Simulation summary

Q: What does PBE give for AgScF<sub>4</sub> (R-3m, no. 166)?
A: The bulk modulus K is 71 GPa.